First-principles data

Compound, System, Theory, Remark, C_Q(¹¹⁵In) [MHz], Asymmetry parameter η of the electric field gradient tensor
a-InGaZnO4, "In atom (bonded to 6 O; 3.53 Å from the defect) at an O vacancy holding one H (charge -1; as H on metal; the missing O was bonded to 1 In, 1 Ga and 1 Zn; nearest metals In at 1.8 Å, Zn at 1.9 Å, Ga at 2.1 Å, In at 2.7 Å and In at 3.5 Å)", DFT (r2SCAN), "such values missed their lab check, which had only other elements; a learned potential made the glass; it may ionize in a larger cell; metals trap two of the electrons, and in HSE06 such forms are almost never as stable as charge +1", 109, 0.39